DFT results

Crystal, Case, Functional, Remark, Transition-state Bader charge of the reacting W atom [e], Transition-state Bader charge of the reacting S atom [e], Transition-state Bader charge of the reacting Hf atom [e], Transition-state Bader charge of the reacting Cl atom [e]
pristine W(110), "reaction [C6H13S]* + HfCl4 → Cl* + [C6H13S]HfCl3 at a full inhibitor layer of hexanethiol (bound by HexSH → C6H13S* + ½ H2; 6.1 per nm²), 1.48 nm² cell", r2SCAN+rVV10, an unconfirmed saddle, 0.33, -0.68, 1.96, -0.63